Calculated properties

Bi$_{4}$Mg$_{2}$Sr$_{3}$ (space group C2/m) | r2SCAN+rVV10 | D(E$_{F}$) with spin-orbit interaction 0.18 per eV per atom
Ga$_{3}$ZnSc$_{2}$ (space group Fmmm) | r2SCAN | bulk modulus B 91 GPa
In$_{2}$AuSr$_{3}$Ba$_{3}$ (space group P-62m) | r2SCAN | D(E$_{F}$) 0.52 per eV per atom
Ba$_{2}$BiV$_{2}$O$_{11}$P (space group P2$_{1}$/c) | r2SCAN | density of states effective mass for electrons 6.7 m0 | N$_{C}$ (300 K) 4.4e+20 cm⁻³ | energy separation to the next conduction band 0.00 eV | hole effective mass 14 m0 | m*$_{DOS}$,h 11 m0 | hole effective density of states (Nv) at 300 K 9.7e+20 cm⁻³